Simulation summary

| compound | symmetry | theory | result |
|---|---|---|---|
| monoclinic LiN₄Sc₂Ta | P2₁/m | DFT-r2SCAN | density 6.30 g/cm³; cohesive energy 6.30 eV/atom |
| orthorhombic NNiSr | Pnma | DFT-r2SCAN | density 5.11 g/cm³; energy above competing phases -36 meV/atom; cohesive energy 4.40 eV/atom; states at Fermi level 0.07 per eV per atom |
| rhombohedral In₂O₄Zn₃ | R-3m | DFT-r2SCAN | density 6.31 g/cm³; energy above competing phases 17 meV/atom; cohesive energy 3.70 eV/atom; states at Fermi level 0.08 per eV per atom |
| MgRu2Se5 | Cmc21 | r2SCAN+rVV10 | density 6.82 g/cm³; energy above competing phases 267 meV/atom; cohesive energy 4.10 eV/atom |
| monoclinic Fe₂₃O₄₀Zn₆ | Cm | r2SCAN+U | density 5.10 g/cm³; energy above competing phases 33 meV/atom |
| cubic BaCoGa₆La | F-43m | DFT-r2SCAN | density 6.63 g/cm³; energy above competing phases 176 meV/atom; cohesive energy 3.46 eV/atom; states at Fermi level 0.35 per eV per atom |
| monoclinic CoCuFeNiO₄ | P2₁/c | r2SCAN+U | density 5.99 g/cm³; energy above competing phases 29 meV/atom |
| Al2(N3)3N | R-3m | DFT-r2SCAN | density 0.79 g/cm³; energy above competing phases 733 meV/atom; cohesive energy 4.41 eV/atom |
| tetragonal CuNi₄O₅ | I4/mmm | r2SCAN+U | density 6.85 g/cm³ |
| tetragonal IrMn₂Pt | P4/mmm | DFT-r2SCAN | density 14.59 g/cm³; energy above competing phases 48 meV/atom; cohesive energy 5.38 eV/atom; states at Fermi level 0.78 per eV per atom |
| Ag2CuPO4 | P21/c | r2SCAN+rVV10 | density 6.28 g/cm³; energy above competing phases 31 meV/atom; cohesive energy 4.49 eV/atom; states at Fermi level 0.22 per eV per atom |
| rhombohedral Li₄O | R-3m | DFT-r2SCAN | density 1.24 g/cm³; energy above competing phases 156 meV/atom; cohesive energy 2.86 eV/atom; states at Fermi level 0.10 per eV per atom |